Simulation summary

We ran HISS on orthorhombic PdF₄ (palladium tetrafluoride) [Fdd2, #43] (+1.6% (001) biaxial strain) and found that its calculated band gap is 3.95 eV.
When tetragonal ordered CdTe₀.₅S₀.₅ [P4̄m2, #115] is calculated with B3PW91, the calculated band gap is 1.59 eV.
We ran r²SCANh on tetragonal AcSBr [P4/nmm, #129] (uniaxial [001] strain of -1.2%) and found that its calculated band gap is 4.21 eV.
We ran AM05 on tetragonal NaCuHgSnS₄ [I4̄, #82] and found that its calculated band gap is 0.23 eV.
We ran vdW-DF3-opt1 on trigonal Ca₂Al₂Se₅ [P3̄m1, #164] and found that its calculated band gap is 0.72 eV.
When LaO2 [C2/m] is calculated with HSE06, the calculated band gap is 5.35 eV.
When orthorhombic BaGa₃In [Fmm2, #42] is calculated with HSE06, the calculated band gap is 0.00 eV.
We ran r²SCAN+D3(BJ)-ATM on orthorhombic SiO₂ (silicon dioxide) [C222₁, #20] (sheared by +2.4% between the [100] and [010] axes) and found that its calculated band gap is 6.33 eV. Experimentally, unstrained SiO2 (phase not stated) has a band gap of 9.1 eV (298 K).
When rhombohedral Ba₃Bi₂ [R3̄, #148] (at the lattice parameters of Sr₃Bi₂) is calculated with HSE06, the calculated band gap is 0.25 eV.
When tetragonal MgBeSn₂As₄ [I4̄, #82] is calculated with SCAN0, the calculated band gap is 1.93 eV.
We ran HSE06 on Sc2GaAl [Pmma] and found that its calculated band gap is 0.00 eV.
When rhombohedral ordered In₀.₅Ga₀.₅S [R3m, #160] is calculated with PBE0, the calculated band gap is 2.60 eV.
We ran optPBE-vdW on hexagonal LiNbO₂ (lithium niobite) [P6₃/mmc, #194] (uniaxial [112̄0] strain of +1%) and found that its calculated band gap is 1.53 eV.
When Al4NAs2P [R3m] is calculated with MS-B86bl, the calculated band gap is 0.00 eV.
We ran LDA on orthorhombic In₃BP₃As [Amm2, #38] (remark: doubtful: the gap is so narrow that the bands may be crossed or inverted) and found that its calculated band gap is 0.14 eV.
We ran DD-PBE0 on double perovskite strontium aluminum niobate and found that its calculated band gap is 5.04 eV.